DFT results

ordered Sc<sub>0.5</sub>Al<sub>0.5</sub>N (P-4m2), -1% biaxial strain in the (001) plane / PET-OMAD-S (machine-learned potential) / energy relative to the unstrained cell: 1.530 meV/atom / mean in-plane stress, positive in tension: -2.033 GPa
rock-salt NaCl (Fm-3m), +1.5% biaxial strain in the (001) plane / optB88-vdW / energy relative to the unstrained cell: 1.209 meV/atom / mean in-plane stress, positive in tension: 0.940 GPa
alpha-titanium (P6<sub>3</sub>/mmc), -1.6% biaxial strain in the (0001) plane / SevenNet-l3i5 (machine-learned potential) / energy relative to the unstrained cell: 2.292 meV/atom / mean in-plane stress, positive in tension: -1.299 GPa
silicon carbide (SiC) (P3m1), +1.5% biaxial strain in the (0001) plane / GGA-PBE / energy relative to the unstrained cell: 7.763 meV/atom / mean in-plane stress, positive in tension: 7.563 GPa
rutile tin dioxide, +3% biaxial strain in the (001) plane / rigid-ion Morse (force field) / energy relative to the unstrained cell: 25.84 meV/atom / mean in-plane stress, positive in tension: 10.96 GPa
indium nitride (InN), +1% uniaxial strain along [0001], other dimensions held / GFN1-xTB (tight binding) / energy relative to the unstrained cell: 0.706 meV/atom / uniaxial stress, positive in tension: 1.280 GPa
ordered Ge<sub>0.75</sub>Si<sub>0.25</sub> (P-4m2), -1.5% biaxial strain in the (001) plane / Tersoff (force field) / energy relative to the unstrained cell: 4.877 meV/atom / mean in-plane stress, positive in tension: -2.408 GPa
shandite-type Ni<sub>3</sub>Sn<sub>2</sub>S<sub>2</sub>, -1.2% uniaxial strain along [0001] / MACE-MPA-0 (machine-learned potential) / energy relative to the unstrained cell: 0.816 meV/atom / uniaxial stress, positive in tension: -1.340 GPa
wurtzite zinc sulphide (P6<sub>3</sub>mc), +0.75% biaxial strain in the (0001) plane / PET-OMat-S (machine-learned potential) / energy relative to the unstrained cell: 1.074 meV/atom / mean in-plane stress, positive in tension: 1.120 GPa
Cs2TeI6 (Fm-3m), +2.4% biaxial strain in the (001) plane, other dimensions held / GGA-PBEsol / energy relative to the unstrained cell: 3.342 meV/atom / mean in-plane stress, positive in tension: 0.510 GPa
GaBAs<sub>2</sub> (P-4m2), +1% biaxial strain in the (001) plane / GGA-PBEsol / energy relative to the unstrained cell: 1.827 meV/atom / mean in-plane stress, positive in tension: 1.715 GPa
silver aluminium sulfide (AgAlS<sub>2</sub>) (P3m1), -0.75% uniaxial strain along [0001] / GGA-PBE / energy relative to the unstrained cell: 0.494 meV/atom / uniaxial stress, positive in tension: -1.092 GPa
galena (lead(II) sulfide), +3% biaxial strain in the (001) plane / GGA-PBE / energy relative to the unstrained cell: 18.62 meV/atom / mean in-plane stress, positive in tension: 3.385 GPa
alpha-MgH2 (P42/mnm), +2.25% shear strain between [001] and [100] / r²SCAN / energy relative to the unstrained cell: 0.652 meV/atom / shear stress: 0.927 GPa
sodium (Na) (Im-3m), +3.38% shear strain between [110] and [001] / MACE-MPA-0 (machine-learned potential) / energy relative to the unstrained cell: 0.787 meV/atom / shear stress: 0.203 GPa
L12 PtCu<sub>3</sub>, +1.5% biaxial strain in the (111) plane / MEAM (force field) / energy relative to the unstrained cell: 4.306 meV/atom / mean in-plane stress, positive in tension: 3.458 GPa
ordered Sc<sub>0.5</sub>In<sub>0.5</sub>N (P4/mmm), +3.6% shear strain between [001] and [110] / GGA-PBE / energy relative to the unstrained cell: 6.356 meV/atom / shear stress: 4.589 GPa
half-Heusler ScNiSb (F-43m), +1% biaxial strain in the (111) plane, other dimensions held / PET-OMat-S (machine-learned potential) / energy relative to the unstrained cell: 2.761 meV/atom / mean in-plane stress, positive in tension: 2.196 GPa
antifluorite sodium sulphide (Fm-3m), +2% biaxial strain in the (001) plane / LDA / energy relative to the unstrained cell: 3.717 meV/atom / mean in-plane stress, positive in tension: 1.324 GPa
tetragonal strontium carbide, +2% uniaxial strain along [110] / GGA-PBE / energy relative to the unstrained cell: 1.709 meV/atom / uniaxial stress, positive in tension: 1.490 GPa
2H graphite (carbon), +1.5% shear strain between [1-100] and [11-20] / LDA / energy relative to the unstrained cell: 2.242 meV/atom / shear stress: 6.176 GPa
zinc oxide (ZnO) (F-43m), -1% biaxial strain in the (111) plane / PET-MAD-S 1.6+D3(BJ) (machine-learned potential) / energy relative to the unstrained cell: 1.963 meV/atom / mean in-plane stress, positive in tension: -2.591 GPa
body-centered cubic lithium metal, -4.5% biaxial strain in the (001) plane, other dimensions held / PET-MAD-S 1.6 (machine-learned potential) / energy relative to the unstrained cell: 7.258 meV/atom / mean in-plane stress, positive in tension: -1.334 GPa
ordered Ga<sub>0.5</sub>Al<sub>0.5</sub>P<sub>0.5</sub>Sb<sub>0.5</sub> (Pmm2), -3.6% uniaxial strain along [010] / PBE+D3(BJ) / energy relative to the unstrained cell: 11.01 meV/atom / uniaxial stress, positive in tension: -4.065 GPa
magnesium oxide (MgO), -2.4% biaxial strain in the (001) plane / r2SCAN+D3(BJ) / energy relative to the unstrained cell: 14.14 meV/atom / mean in-plane stress, positive in tension: -10.66 GPa
silver (Ag), +1.5% biaxial strain in the (001) plane / r²SCAN (remark: doubtful: the k-mesh, or the interpolation on it, may be too coarse) / energy relative to the unstrained cell: -0.313 meV/atom / mean in-plane stress, positive in tension: 0.369 GPa
ScAuGe (P6<sub>3</sub>mc), +1% biaxial strain in the (0001) plane, other dimensions held / PET-OMAD-S (machine-learned potential) / energy relative to the unstrained cell: 3.469 meV/atom / mean in-plane stress, positive in tension: 2.988 GPa
cubic boron phosphide, +2.4% uniaxial strain along [001], other dimensions held / PET-MAD-S 1.6+D3(BJ) (machine-learned potential) / energy relative to the unstrained cell: 7.075 meV/atom / uniaxial stress, positive in tension: 8.011 GPa
cubic sodium selenoantimonate, +0.5% biaxial strain in the (001) plane / r²SCAN / energy relative to the unstrained cell: 0.113 meV/atom / mean in-plane stress, positive in tension: 0.189 GPa
zinc-blende CdSe (F-43m), +1.6% biaxial strain in the (001) plane / Stillinger-Weber (force field) / energy relative to the unstrained cell: 4.009 meV/atom / mean in-plane stress, positive in tension: 1.423 GPa
hexagonal sodium phosphide (P6<sub>3</sub>/mmc), +2% biaxial strain in the (0001) plane, other dimensions held / r²SCAN / energy relative to the unstrained cell: 4.048 meV/atom / mean in-plane stress, positive in tension: 1.370 GPa
Ruddlesden-Popper barium orthostannate (I4/mmm), -0.8% uniaxial strain along [001] / PET-OMat-S (machine-learned potential) / energy relative to the unstrained cell: 0.493 meV/atom / uniaxial stress, positive in tension: -1.165 GPa